Simulation summary

compound  space group  system  functional  compression modulus [GPa]
tetragonal Al2GeS  I-42d  pressure: 4 GPa  PET-OMAD-S (machine-learned potential)  81
hexagonal SrIr3Ga2  P6/mmm  -  PBEsol  169
trigonal Tl2Se  P-3m1  -  r2SCAN  17
orthorhombic ordered In0.25Al0.75Sb  Fmmm  -  r2SCAN  64
rhombohedral ordered Mg0.25Zn0.75S0.25Te0.75  R3m  -  PBEsol  49
tetragonal NbZn2Sn  P4/mmm  -  PBEsol  125
monoclinic Co2Ni2AgAl5  P2/m  -  SevenNet-l3i5 (machine-learned potential)  157
tetragonal Fe8Co  I4/mmm  -  PET-OMat-S (machine-learned potential)  139